G0W0@ωB97X-D3(BJ)//ωB97X-D3(BJ) run on gaseous MgCl(NCO), name: chloro(isocyanato)magnesium (remark: not checked against measurements) finished: BE of occupied level 2 (levels counted from the highest, degeneracies grouped) = 12.0 eV, BE of occupied level 3 (levels counted from the highest, degeneracies grouped) = 13.0 eV, BE of occupied level 4 (levels counted from the highest, degeneracies grouped) = 15.5 eV, BE of occupied level 5 (levels counted from the highest, degeneracies grouped) = 16.1 eV, BE of occupied level 6 (levels counted from the highest, degeneracies grouped) = 17.4 eV, BE of occupied level 7 (levels counted from the highest, degeneracies grouped) = 24.4 eV
G0W0@ωB97X-D3(BJ)//ωB97X-D3(BJ) run on gaseous AlCpCl2, name: dichloro(cyclopentadienyl)aluminium (remark: not checked against measurements) finished: BE of occupied level 2 (levels counted from the highest, degeneracies grouped) = 10.1 eV, BE of occupied level 3 (levels counted from the highest, degeneracies grouped) = 11.1 eV, BE of occupied level 4 (levels counted from the highest, degeneracies grouped) = 11.4 eV, BE of occupied level 5 (levels counted from the highest, degeneracies grouped) = 11.7 eV, BE of occupied level 6 (levels counted from the highest, degeneracies grouped) = 12.0 eV, BE of occupied level 7 (levels counted from the highest, degeneracies grouped) = 12.8 eV
G0W0@ωB97X-D3(BJ)//ωB97X-D3(BJ) run on gaseous AlBr3(thf), name: tribromo(tetrahydrofuran)aluminium (remark: not checked against measurements) finished: BE of occupied level 2 (levels counted from the highest, degeneracies grouped) = 10.4 eV, BE of occupied level 3 (levels counted from the highest, degeneracies grouped) = 10.7 eV, BE of occupied level 4 (levels counted from the highest, degeneracies grouped) = 11.8 eV, BE of occupied level 5 (levels counted from the highest, degeneracies grouped) = 11.9 eV, BE of occupied level 6 (levels counted from the highest, degeneracies grouped) = 12.5 eV, BE of occupied level 7 (levels counted from the highest, degeneracies grouped) = 13.4 eV
G0W0@ωB97X-D3(BJ)//ωB97X-D3(BJ) run on gaseous GaOCl, name: chlorooxogallium (remark: not checked against measurements) finished: BE of occupied level 2 (levels counted from the highest, degeneracies grouped) = 12.2 eV, BE of occupied level 3 (levels counted from the highest, degeneracies grouped) = 13.5 eV, BE of occupied level 4 (levels counted from the highest, degeneracies grouped) = 15.9 eV, BE of occupied level 5 (levels counted from the highest, degeneracies grouped) = 25.6 eV, BE of occupied level 6 (levels counted from the highest, degeneracies grouped) = 26.5 eV, BE of occupied level 7 (levels counted from the highest, degeneracies grouped) = 28.3 eV
G0W0@ωB97X-D3(BJ)//ωB97X-D3(BJ) run on gaseous GaMe2(acac), name: (acetylacetonato)dimethylgallium (remark: not checked against measurements) finished: BE of occupied level 2 (levels counted from the highest, degeneracies grouped) = 9.8 eV, BE of occupied level 3 (levels counted from the highest, degeneracies grouped) = 10.3 eV, BE of occupied level 4 (levels counted from the highest, degeneracies grouped) = 10.8 eV, BE of occupied level 5 (levels counted from the highest, degeneracies grouped) = 12.4 eV, BE of occupied level 6 (levels counted from the highest, degeneracies grouped) = 12.7 eV, BE of occupied level 7 (levels counted from the highest, degeneracies grouped) = 13.3 eV
G0W0@ωB97X-D3(BJ)//ωB97X-D3(BJ) run on gaseous SbMe2(SMe), name: (methanethiolato)dimethylantimony (remark: not checked against measurements) finished: BE of occupied level 2 (levels counted from the highest, degeneracies grouped) = 8.9 eV, BE of occupied level 3 (levels counted from the highest, degeneracies grouped) = 10.5 eV, BE of occupied level 4 (levels counted from the highest, degeneracies grouped) = 10.9 eV, BE of occupied level 5 (levels counted from the highest, degeneracies grouped) = 12.3 eV, BE of occupied level 6 (levels counted from the highest, degeneracies grouped) = 14.0 eV, BE of occupied level 7 (levels counted from the highest, degeneracies grouped) = 14.5 eV
G0W0@ωB97X-D3(BJ)//ωB97X-D3(BJ) run on gaseous Ga(OH)(Me-amd)2, name: bis(N,N'-dimethylacetamidinato)(hydroxo)gallium (remark: not checked against measurements) finished: BE of occupied level 2 (levels counted from the highest, degeneracies grouped) = 9.6 eV, BE of occupied level 3 (levels counted from the highest, degeneracies grouped) = 10.0 eV, BE of occupied level 4 (levels counted from the highest, degeneracies grouped) = 10.4 eV, BE of occupied level 5 (levels counted from the highest, degeneracies grouped) = 11.1 eV, BE of occupied level 6 (levels counted from the highest, degeneracies grouped) = 11.6 eV, BE of occupied level 7 (levels counted from the highest, degeneracies grouped) = 11.7 eV
G0W0@ωB97X-D3(BJ)//ωB97X-D3(BJ) run on gaseous [LiI]2, name: lithium iodide dimer (remark: not checked against measurements) finished: BE of occupied level 2 (levels counted from the highest, degeneracies grouped) = 9.6 eV, BE of occupied level 3 (levels counted from the highest, degeneracies grouped) = 9.7 eV, BE of occupied level 4 (levels counted from the highest, degeneracies grouped) = 9.9 eV, BE of occupied level 5 (levels counted from the highest, degeneracies grouped) = 10.8 eV, BE of occupied level 6 (levels counted from the highest, degeneracies grouped) = 20.2 eV